Computed values

Compound, Method, Remark, Result
"loss of one I atom from adsorbed TiI₄ to the surface, forming TiI₃* and I*, on Al-terminated Al₃Ti(110)", rev-vdW-DF2, -, "length of the breaking Ti-I bond in the transition state 3.66 angstrom; imaginary frequency of the transition state (magnitude, rigid slab) 30 cm^-1; net adsorbate charge at the transition state from Bader analysis -1.46 e; ΔE_ZPE‡ for the forward reaction -0.01 eV"
Ti(NH)I₄ + H → Ti(NH)I₃ + HI reaction with all species adsorbed on N/Ti-terminated TiN(100), rev-vdW-DF2, "the barrier may be too low, as DFT didn't follow the whole path", "length of the breaking Ti-I bond in the transition state 3.18 angstrom; TS I···H distance (bond formation) 1.72 angstrom; imaginary frequency of the transition state (magnitude, rigid slab) 209 cm^-1; net adsorbate charge at the transition state from Bader analysis -0.86 e; ΔE_ZPE‡ for the forward reaction -0.03 eV"
the reaction Al(C2H5)2* + TiI4* → Al(C2H5)2I* + TiI3* on Al-terminated γ-TiAl(110), rev-vdW-DF2, "the saddle has no imaginary mode on a rigid slab; the program warned about an electronic state; close to its periodic image, so may depend on the cell's size; a reactant or product has no intact minimum", length of the breaking Ti-I bond in the transition state 3.80 angstrom; TS Al···I distance (bond formation) 3.42 angstrom; net adsorbate charge at the transition state from Bader analysis -2.00 e
surface dissociation step TiI₄* + * → TiI₃* + I* on Si/Ti-terminated Ti₅Si₃(0001), rev-vdW-DF2, "the program warned about an electronic state; the barrier may be far too high, as the path may not begin at the reactant's lowest pose; it probably has a faster way to split", "length of the breaking Ti-I bond in the transition state 3.14 angstrom; imaginary frequency of the transition state (magnitude, rigid slab) 46 cm^-1; net adsorbate charge at the transition state from Bader analysis -0.58 e; ΔE_ZPE‡ for the forward reaction -0.01 eV"
reaction TiI* → Ti* + I* on Si/Ti-terminated C54-TiSi2(131) (axes a < b < c), rev-vdW-DF2, -, "length of the breaking Ti-I bond in the transition state 3.93 angstrom; imaginary frequency of the transition state (magnitude, rigid slab) 21 cm^-1; net adsorbate charge at the transition state from Bader analysis 0.40 e; ΔE_ZPE‡ for the forward reaction 0.00 eV"